compound; symmetry; theory; remark; Curie Weiss temperature [K]
FeCr3Ta4; Pmmm, #47; r2SCAN; -; 309
ZnEu2P2; Cmc21, #36; r²SCAN+U; -; 30
PtFeP; P4/nmm, #129; r2SCAN; The state that began with all its spins parallel has moments of quite other sizes, and lies 54 meV per spin above this order in r2SCAN, which is far less than in the model. So its spins don't follow the model, and none of these values can be relied on; -753
CoZr4P; P4/mcc, #124; r2SCAN; -; 14
BaRhO3; P63/mmc; r2SCAN; -; 77
12R-Ru3ZrBa4O12; -; r2SCAN; -; -183
EuAuGe; Imm2; r²SCAN+U; -; 47
RuNi3V4Zr4; Amm2, #38; r2SCAN; -; 197